Calculated properties

| crystal | system | functional | aluminum–carbon distance for the bond that the reaction forms [Å] | Mayer bond order of the Al–C bond formed in the reaction |
|---|---|---|---|---|
| reactant complex of the gas-phase ligand exchange Sc(MeCp)3 + Al(CH3)3 → Sc(MeCp)2(CH3) + Al(MeCp)(CH3)2 | spin multiplicity 1 | ωB97X-D3(BJ) | 2.35 | 0.40 |
| reactant complex of the gas-phase ligand exchange Rh(EtCp)(chd) + AlCl3 → Rh(chd)Cl + Al(EtCp)Cl2 | singlet; chd: 1,3-cyclohexadiene | ωB97X-D3(BJ) | 2.17 | 0.58 |